Computed values

CdInSbTe(010) [No. 31], against: water
functional: r2SCAN+rVV10
semilocal ionisation energy: 4.85 eV
semilocal electron affinity: 4.12 eV

CuIn2PSe2 [No. 119]
functional: HSE06 hybrid DFT
calculated band gap: 0.82 eV

Mg16Ti7SiO32 [No. 5]
functional: r2SCANh
density: 3.57 g/cm³
energy above competing phases: 22 meV/atom

MnAl2Si [P63/mmc], (21-30) surface
functional: r2SCAN meta-GGA
work function: 4.43 eV

MnAs2Se4 [No. 166]
functional: r2SCAN+rVV10
density: 5.51 g/cm³
energy above competing phases: 34 meV/atom
cohesive energy: 3.24 eV/atom

ZrCu(001) [No. 8]
functional: RPBE
adsorption energy of O by RPBE: -2.447 eV
adsorption energy of OOH by RPBE: 1.95 eV
adsorption energy of O less that of OOH by RPBE: -4.40 eV

Ca2AgO2Cl2 [No. 139]
functional: r2SCAN+rVV10
shear modulus: 19 GPa
Young's modulus: 53 GPa

Gd4PdO7 [No. 2]
functional: r2SCAN meta-GGA
density: 8.41 g/cm³
energy above competing phases: 11 meV/atom
cohesive energy: 6.54 eV/atom